At the transition-state theory with Eckart tunneling on r2SCAN-D4//ωB97X-D3(BJ) level, the exchange reaction SiHCl3(g) + AlI3(g) → SiCl3I(g) + AlHI2(g) (remark: not checked against measurements) shows a log₁₀[k_∞(100 °C)/(cm³ molec⁻¹ s⁻¹)] of -27.4, a log₁₀[k_∞(200 °C)/(cm³ molec⁻¹ s⁻¹)] of -24.8, a log₁₀[k_∞(300 °C)/(cm³ molec⁻¹ s⁻¹)] of -23.2 and a log₁₀[k_∞(400 °C)/(cm³ molec⁻¹ s⁻¹)] of -22.0.

At the RPBE-D3//r2SCAN+rVV10 level, MgCp2 adsorbed on amorphous HfO2 with 6.7 OH per nm² (not dissociated, surface concentration 0.84E14 cm-2) (remark: not checked against measurements; partly dissociated, with a bond stretched by over 18%; one small patch, and a learned potential made the glass) shows an E_slab+ads − E_slab − E_ads,free of -1.54 eV.

According to RPBE on r2SCAN geometries, a W-on-Ta substitution in tetragonal N3Ta4 (space group I4/mmm) (ordered alloy, lowest-energy inequivalent site) (remark: not checked against measurements) has a dissolution energy of W with elemental bulk W and Ta as reference states of 1.37 eV.

At the HSE06 on r2SCAN geometries level, an O atom (bonded to 1 In and 3 Zn at 1.96 to 2.13 Å) in amorphous In-Zn oxide (In:Zn = 1:3) (defect-free, quenched sample 1) (remark: such values missed their lab check; a learned potential made the glass) shows an electric quadrupole coupling constant C_Q of the O-17 nucleus of -3.68 MHz.

According to LDA, wurtzite Al0.67Sc0.33N with Si on 8.33% of the cation sites and C on 8.33% of the anion sites (stress-free, one quasi-random Al28Sc16Si4C4N44 cell, single domain) (remark: the same calculation in r2SCAN+rVV10 missed its lab check) has a piezoelectric coefficient d33 of 31.3 pm/V, a piezoelectric coefficient d31 of -10.8 pm/V, a piezoelectric coefficient d15 of -2.2 pm/V and a d33,f of a substrate-clamped film along the c axis of 15.99 pm/V.

According to PBEsol on HSE06 geometries, a C-on-O substitution in monoclinic O2Zr (space group P21/c) (charge +3, spin 1/2, on the O site with 3 Zr at a mean 2.09 Å, about C1 symmetry, nucleus: O with 1 C at 1.38 Å and 2 Zr at 2.21 to 2.23 Å, 1.38 Å from the atom with the most spin) has an isotropic part of the ¹⁷O hyperfine tensor of -4.17 MHz, a ¹⁷O anisotropic hfi parameter (A∥ − a)/2 of -18.1 MHz, a ¹⁷O quadrupole coupling constant of -6.64 MHz and an integrated spin magnetization in the atom's Voronoi volume of 0.111 electrons.

According to LAK on r2SCAN geometries, an O atom (bonded to 2 In and 2 Zn at 1.98 to 2.12 Å) in a-InGaZnO (In:Ga:Zn = 2:1:2) (non-defective cell, melt-quench realization 2) (remark: such values missed their lab check; a learned potential made the glass) has an electric quadrupole coupling constant C_Q of the O-17 nucleus of 3.04 MHz.

According to PBE0-D3(BJ), the gas-phase reaction SiCl2(OiPr)2 → SiCl(OiPr)2 + Cl has a reactant Si-Cl distance to the leaving group of 2.051 Å, a total bond order to the leaving ligand (Wiberg-Mayer analysis) of 0.85, a relaxed bond force constant k_relaxed for the bond that dissociates of 270 N/m, a Bader charge of the leaving ligand in the reactant of -0.77 e and a vertical electronic dissociation energy (unrelaxed fragments) of 484 kJ/mol.

At the HSE06 + Boltzmann transport with a constant mean free path level, hexagonal ILa2Ni2 (space group P-6m2) (cell and coordinates from the r²SCAN meta-GGA) (remark: the same calculation in r2SCAN missed its lab check; without dispersion, so weakly bound layers or chains may lie too far apart; the mean Hall coefficient's sign depends on the scattering that is assumed; so anisotropic that a polycrystal's value can lie far from the mean) shows a Hall carrier density at 295 K from the absolute value of the average Hall coefficient of 5.92 ×10²² cm⁻³ and a μ_H(295 K) per nm of mean free path of 0.426 cm2/V·s.

According to PBEsol on HSE06 geometries, a Mn-on-Si substitution in 4H-CSi (4H polytype, charge 0, spin 3/2, on the hexagonal site of Si, about C3v symmetry, nucleus: Mn with 4 C at 1.96 to 2.00 Å, part of the defect and with the most spin) (remark: transition-metal guests' couplings missed their lab check; may be spin-contaminated; the orbital term is left out, and may be large) has a ⁵⁵Mn Fermi contact parameter of -66.5 MHz and an axial hyperfine constant b(⁵⁵Mn) (A∥ = A_iso + 2b) of 29.7 MHz.

According to r²SCAN, an Al-on-Ni substitution in cubic NiSi2 (space group Fm-3m) (remark: not checked against measurements; the real crystal may never be dilute in its defects) has a formation energy above that of the most favorable Al site, at the Ni-rich extreme where the formation energy of a native defect falls to zero of 3.04 eV, a formation energy above that of the most favorable Al site, at the Si-rich extreme where the formation energy of a native defect falls to zero of 0.79 eV and a relative formation energy of Al (most stable site = 0) at chemical potentials midway between the two limits of 1.92 eV.

According to CCSD(T)//ωB97X-D3(BJ), the gas-phase ion-pair formation e⁻ + NbO → Nb⁺ + O⁻ + e⁻ (remark: not checked against measurements; some of this molecule's thresholds have a large triples correction; an atom's spin-orbit lowering may be too small) has a reaction threshold energy from thermochemistry at 0 K of 13.12 eV.

According to PBEsol + a wind-force scattering model, the jump of one host Ti atom into a neighboring Ti vacancy in orthorhombic Al2Ti (space group Cmmm) (2.99 Å hop, jump vector (0.5, 0.19, 0) in fractional coordinates, a < b) (remark: the same calculation in r2SCAN missed its lab check; not relaxed in its magnetic state; its sign is often wrong in transition metals) has an electron-wind parameter K = ρZ_wind for I ∥ jump vector, counted negative when the wind drives the atom along the electron flow of -80 μΩ cm.

At the rev-vdW-DF2//r2SCAN+rVV10 level, BuNH2 adsorbed on Si0.5Ge0.5(100)-(2×1), with one H on each dimer atom (coverage 0.82 per nm², intact) (remark: not checked against measurements; one random arrangement of the alloy) shows an E_slab+ads − E_slab − E_ads,free of -0.39 eV.

According to PBE0-D3(BJ), the gas-phase reaction Cu(acac)2 + HF → CuF(acac) + Hacac (acac: acetylacetonato) (remark: not checked against measurements) has a molar enthalpy of reaction, Δ_rH_m, at 298 K of 68.3 kJ/mol and a reaction entropy at a temperature of 298 K and a pressure of 1 bar of 65 J/(mol K).

According to r2SCAN+rVV10//rev-vdW-DF2, the reaction N2* → 2 N* on Si-terminated ZrSi2(021) (axes c < a < b) (remark: not checked against measurements) has a ΔE_rxn (species adsorbed separately) of -2.19 eV.